Calculated properties

r2SCAN meta-GGA gives a Ga atom (bonded to 4 O; 3.21 Å from the defect) at interstitial H (charge -1; as H on metal; nearest metals Zn at 1.6 Å, Ga at 1.9 Å, Ga at 3.0 Å, Ga at 3.1 Å and Ga at 3.2 Å) in amorphous In-Ga-Zn-O (In:Ga:Zn = 1:2:1) (remark: such values missed their lab check; a learned potential made the glass; usually not the lowest form at this charge) a C_Q(⁷¹Ga) of -10.1 MHz and an asymmetry parameter of the nuclear quadrupole interaction of 0.79.
HSE06 on r2SCAN geometries predicts that a Ga atom (neighbours O at 1.89, 1.91, 1.94 and 2.01 Å; H at 1.64 Å; nearest metal Zn at 2.91 Å; 1.64 Å from the defect) at an O vacancy holding one H (charge -1; as H on metal; the missing O was bonded to 3 Ga; nearest metals Ga at 1.5 Å, Ga at 2.0 Å, Zn at 2.7 Å, Ga at 2.8 Å and Zn at 3.4 Å) in non-crystalline Ga-Zn oxide of metal composition Ga:Zn = 2:1 (remark: such values missed their lab check; a learned potential made the glass; metals trap two of the electrons) has a C_Q(⁷¹Ga) of -14.5 MHz and an asymmetry parameter of the nuclear quadrupole interaction of 0.57.
HSE06 on r2SCAN geometries gives a Ga atom (bonded to 4 O; 3.86 Å from the defect) at interstitial H (charge +1; as a hydroxyl; nearest metals Zn at 2.3 Å, Ga at 2.6 Å, In at 2.6 Å, In at 2.7 Å and Ga at 2.9 Å) in amorphous In-Ga-Zn-O (In:Ga:Zn = 2:3:1) (remark: such values missed their lab check; a learned potential made the glass) a C_Q(⁷¹Ga) of 10.4 MHz.
LAK on r2SCAN geometries predicts that a Ga atom (bonded to 4 O; 3.95 Å from the defect) at interstitial H (charge -1; as a hydroxyl; nearest metals Ga at 2.3 Å, Ga at 2.4 Å, Ga at 2.6 Å, Ga at 2.7 Å and Zn at 3.1 Å) in non-crystalline Ga-Zn oxide of metal composition Ga:Zn = 5:1 (remark: such values missed their lab check; a learned potential made the glass; metals trap two of the electrons) has a C_Q(⁷¹Ga) of 13.0 MHz.
r2SCAN meta-GGA predicts that a Ga atom (bonded to 4 O; 3.39 Å from the defect) at interstitial H (charge -1; as a hydroxyl; nearest metals Ga at 2.5 Å, Ga at 2.6 Å, Ga at 2.8 Å, Ga at 3.0 Å and Ga at 3.2 Å) in non-crystalline In-Ga oxide of metal composition In:Ga = 1:5 (remark: such values missed their lab check; a learned potential made the glass; metals trap two of the electrons, and in HSE06 such forms are almost never as stable as charge +1; includes a lasting rearrangement of the glass) has a C_Q(⁷¹Ga) of -15.3 MHz and an asymmetry parameter of the nuclear quadrupole interaction of 0.20.
r2SCAN meta-GGA predicts that a Ga atom (bonded to 5 O; to 4 O without the defect; 3.89 Å from the defect) at an O vacancy (charge +2; the missing O was bonded to 3 Ga; nearest metals Ga at 2.4 Å, Ga at 2.7 Å, Ga at 2.8 Å, Ga at 3.0 Å and Ga at 3.0 Å) in glassy Ga2O3 (remark: such values missed their lab check; a learned potential made the glass) has a C_Q(⁷¹Ga) of 14.5 MHz and an asymmetry parameter of the nuclear quadrupole interaction of 0.58.
HSE06 on r2SCAN geometries gives a Ga atom (bonded to 4 O; 3.87 Å from the defect) at interstitial H (charge -1; as a hydroxyl; nearest metals Ga at 2.3 Å, Ga at 2.4 Å, Ga at 2.6 Å, Ga at 3.0 Å and In at 3.3 Å) in non-crystalline In-Ga oxide of metal composition In:Ga = 1:2 (remark: such values missed their lab check; a learned potential made the glass; metals trap two of the electrons, and in HSE06 such forms are almost never as stable as charge +1) a C_Q(⁷¹Ga) of 9.8 MHz.
r2SCAN meta-GGA gives a Ga atom (bonded to 4 O; 3.81 Å from the defect) at an O vacancy holding one H (charge -1; as H on metal; the missing O was bonded to 2 Ga and 1 Zn; nearest metals Ga at 1.2 Å, Ga at 1.8 Å, Zn at 2.1 Å, Ga at 3.4 Å and Ga at 3.7 Å) in amorphous Ga-Zn oxide (Ga:Zn = 1:1) (remark: such values missed their lab check; a learned potential made the glass; metals trap two of the electrons) a C_Q(⁷¹Ga) of 14.7 MHz and an asymmetry parameter of the nuclear quadrupole interaction of 0.19.
LAK on r2SCAN geometries gives a Ga atom (bonded to 4 O; 3.47 Å from the defect) at an O vacancy (charge +2; the missing O was bonded to 2 Ga and 1 Zn; nearest metals Ga at 1.6 Å, Ga at 2.4 Å, Zn at 2.7 Å, Ga at 3.0 Å and Ga at 3.5 Å) in amorphous In-Ga-Zn-O (In:Ga:Zn = 1:4:1) (remark: such values missed their lab check; a learned potential made the glass; includes a lasting rearrangement of the glass) a C_Q(⁷¹Ga) of -15.6 MHz.
HSE06 on r2SCAN geometries gives a Ga atom (bonded to 4 O; 3.90 Å from the defect) at an O vacancy (charge +2; the missing O was bonded to 2 In, 1 Ga and 1 Zn; nearest metals In at 2.3 Å, In at 2.3 Å, Ga at 2.3 Å, Zn at 2.4 Å and Ga at 3.6 Å) in amorphous In-Ga-Zn-O (In:Ga:Zn = 3:2:1) (remark: such values missed their lab check; a learned potential made the glass; includes a lasting rearrangement of the glass) a C_Q(⁷¹Ga) of 20.0 MHz.
HSE06 on r2SCAN geometries predicts that a Ga atom (bonded to 4 O at 1.84 to 1.86 Å) in non-crystalline Ga-Zn oxide of metal composition Ga:Zn = 1:2 (quenched, defect-free, sample ID 4) (remark: such values missed their lab check; a learned potential made the glass) has a C_Q(⁷¹Ga) of 10.6 MHz.
LAK on r2SCAN geometries gives a Ga atom (bonded to 4 O; 3.71 Å from the defect) at an O vacancy (charge 0; the missing O was bonded to 1 In and 2 Ga; nearest metals Ga at 1.4 Å, In at 1.9 Å, Ga at 2.2 Å, In at 3.6 Å and Ga at 3.7 Å) in non-crystalline In-Ga oxide of metal composition In:Ga = 1:1 (remark: such values missed their lab check; a learned potential made the glass) a C_Q(⁷¹Ga) of 33.0 MHz.